crystal  symmetry  case  theory  remark  computed VBM–CBM gap [eV]
Bi₂RuTiO₆  #12  -  PBEsol  -  0.00
Y₆FeSb₂  #189  -  HSE06  -  0.00
MnPt₅Zn₄  #123  -  PBEsol+DMFT  -  0.00
FePt₃Ni₂  #1  P1 ordering  PBEsol+DMFT  -  0.00
indium bismuthide  #187  under uniaxial strain of +1% in the [0001] direction  HSE06  doubtful: it relaxed to a cell whose proportions differ from the given one's by over 8%  0.00
LiNGeO  R-3  -  PBE0  -  3.25
C₂₂H₁₂O₂  #1  -  rVV10  -  1.37
BaSr₂Sc₄O₉  #166  -  PBEsol  -  2.77